Within r²SCAN shifted to the HSE06 gap+SOC, rhombohedral RbLi2BiCl6 (No. 148) is found to have a refractive index at long wavelengths of 1.79, an electronic permittivity of 3.20, a refractive index at 589 nm of 1.85, a birefringence at long wavelengths of 0.049, a birefringence at 589 nm of 0.057 and a Abbe number of 16.